First-principles data

Task: estimate the RPBE on rescaled r2SCAN geometries result for (100) cleavage through a layer of substitutional Fe on Mo sites in Mo (molybdenum) (Im-3m, cubic) (2.52 Fe per nm² or 1 per 4 primitive cells of the plane, neutral cell, cut between atomic planes 1.58 Å apart) (remark: the same calculation in r2SCAN missed its lab check; may be of another magnetic state; not fully relaxed).
Answer: E_seg per Fe atom (bulk → relaxed cleavage surface, negative values weaken cohesion) -0.92 eV and relative change in relaxed cleavage energy compared with the pristine crystal -6.1 %